compound & space group & system & theory & remark & ¹¹B Fermi contact term A$_{iso}$ [MHz] & ¹¹B anisotropic hyperfine constant b (A∥ = a + 2b) [MHz] \\
\hline
h-BN & P63/mmc & C on N's site next to interstitial H, at the measured lattice, charge -1, spin 1/2, about C3v symmetry, nucleus: B with 3 N at 1.45 Å, 3.32 Å from the atom with the most spin, mean of 3 alike & HSE06 & this charge is never the stable one; in a test radical the isotropic part was over 25% off the all-electron value & 2.12 & 1.51 \\